Simulation summary

With hybrid DFT (HSE06), we obtain for In5AgLa (P4/mmm) (remark: without LO-TO splitting) a highest Γ-point phonon frequency of 152 cm⁻¹.
With hybrid DFT (HSE06), we obtain for ordered InSb0.2As0.8 (I4/mmm) (at 2 GPa) a DOS near E_F (about ±0.2 eV) of 0.431 states/eV per atom.
Calculations on PtSnZrSe6 (P3m1) (+3% biaxial strain in the (0001) plane) with r2SCAN+D3(BJ) yield a strain energy of 19.40 meV per atom and a direction-averaged in-plane stress σ_ip (positive for tension) of 4.082 GPa.
Calculations on InPd2Hf (P4/mmm) (-1.5% uniaxial strain along [100]) with PET-OMat-S (machine-learned potential) yield a lowest zone-centre optic mode frequency (negative when imaginary) of 78.78 cm⁻¹.